DFT results

With HSE03, we obtain for the (100) surface of V8Mo4Cr (C2/m) (8.5 Å film) (remark: doubtful: it includes the strain energy of another functional's geometry) a γ_surf of 3.17 J/m2.
With MACE-MPA-0 (machine-learned potential), we obtain for the (100) surface of praseodymium manganese silicide (PrMnSi) (P4/nmm, no. 129) (thickness t = 3.9 Å) a γ_surf of 1.27 J/m2.